PBEsol ΔSCF on r2SCAN geometries gives substitutional yttrium (Y_Ge) in alpha-germanium (at the measured lattice, charge -1, atom: Ge with 3 Ge at 2.44 to 2.46 Å and 1 Y at 2.81 Å, 2.8 Å from the defect) (remark: such values missed their lab check; one k-point can split like atoms by about 0.3 eV) a ΔEB(Ge 2p) relative to the perfect crystal of -0.70 eV.